Calculated properties

Formula & Symmetry & Method & Remark & Enthalpy of mixing ΔH$_{mix}$ from the Pmm2 end members GeSi$_{3}$ and SnSi$_{3}$ [meV atom⁻¹] \\
\hline
ordered Sn$_{0.125}$Ge$_{0.125}$Si$_{0.75}$ & Pm & HSE & doubtful: it includes the strain energy of another functional's geometry & 11.00 \\